crystal	space group	system	method	remark	result	measured
(100) CaGa2N4Si surface	I-42m, #121	d_slab = 4.9 Å	HISS+SOC	doubtful: it includes the strain energy of another functional's geometry	surface energy σ 2.26 J/m2	-
I2PSbZn2	Pm, #6	-	LDA	-	formation energy referenced to the Cmcm phases of ZnSbI and ZnPI 13.51 meV/atom	-
Sc3Ru3Ge2Si	P-62m	(10-10) surface, 17.9 Å film	WC	doubtful: it includes the strain energy of another functional's geometry	surface energy σ 2.19 J/m2	-
Ba3Ga2Ge6Pd3Si	Fmm2, #42	-	PBEsol	-	atomic volume 21.1 A^3/atom	-
Al3As3InSb	R3m, #160	-	PBEsol	-	atomic volume 25.8 A^3/atom	-
Hf-Ti-Mo-Cu compound HfTiMoCu	P4mm, #99	(110) surface plane, d_slab = 4.6 Å	r2SCAN	-	electronic DOS in a window of about ±0.2 eV centered on the Fermi energy 0.978 states/eV per atom	-
Pt-Pd-Bi compound Pt4Pd4Bi	I4/mmm, #139	(100) surface plane, d_slab = 16.9 Å	HSE06	-	electronic DOS in a window of about ±0.2 eV centered on the Fermi energy 0.674 states/eV per atom	-
barium strontium palladium telluride (Ba3SrPd4Te4)	C2, #5	-	r2SCAN	-	atomic volume 29.0 A^3/atom	-
A15 AuTi3	-	Co at the Ti position (Co_Ti), site fraction 1/24	PBEsol	-	energy of substitution 0.28 eV	-
silicon carbide	R3m, #160	-	HISS	-	m_e* 0.32 m₀	SiC (α, P63mc): electron mass = 0.62 m_e (weighted average over directions)
magnesium manganese oxide (MgMn2O8)	-	W at the Mn position (W_Mn) in a sheet, site fraction 1/6	HSE06	-	net magnetic moment of the simulation cell (spin only) 1 μ_B	-
Mg-Ag-Cu compound Mg5Ag4Cu	P4/mmm, #123	In at the Ag position (In_Ag) (8-fold site), site fraction 1/16	AM05	doubtful: it includes the strain energy of another functional's geometry	energy of substitution 0.40 eV	-
(100) α-La2O6W surface	-	d_slab = 11.0 Å	HSE06	-	ionization potential 7.99 eV	-
rhombohedral barium bismuthate	-	Mo at the Bi position (Mo_Bi) (site 2 of 2), site fraction 1/6	PBEsol	-	energy of substitution -4.48 eV	-
manganese hafnium antimonide (MnHfSb2)	P-3m1, #164	(10-10) surface plane, d_slab = 6.9 Å	HSE12	-	theoretical band gap E_g 0.00 eV	-
IrNi4	I4/m	(100) surface, 8.4 Å film	LDA	doubtful: it includes the strain energy of another functional's geometry	surface energy σ 3.50 J/m2	-
As4BeMgSi2	I-4, #82	Ga at the Si position (Ga_Si) (site 2 of 2), site fraction 1/10	r2SCAN	-	energy of substitution 0.14 eV	-
BSi2As	I-42d	(110) surface, 3.6 Å film	PBEsol+D3(BJ)	-	electron affinity 4.45 eV	-
MnCu2Al Heusler alloy	Fm-3m	(110) surface, 6.2 Å film	LDA	-	electron work function 4.70 eV	-
cesium rubidium palladium sulfide (CsRbPdS2)	Imm2, #44	(100) surface plane, d_slab = 11.0 Å	HSE06	-	electron affinity 1.54 eV	-
zinc blende cadmium selenide	-	-	LDA	-	theoretical band gap E_g 0.41 eV	band gap = 1.7 eV (sphalerite, 300 K, direct)
magnesium mercury zinc sulfide (MgHg2ZnS4)	R3m, #160	(11-20) surface plane, d_slab = 10.1 Å	AM05	-	ionization potential 5.73 eV	-
IrAuSn4	P4/mmm	(101) surface, 7.5 Å film	HISS	doubtful: it includes the strain energy of another functional's geometry	surface energy σ 0.60 J/m2	-
Au3Cu2	-	(001) film, about 13 Å thick ({111} on the underlying tetragonal axes), with Zn for the outermost Au	vdW-DF3-opt2	-	electron work function 4.83 eV	-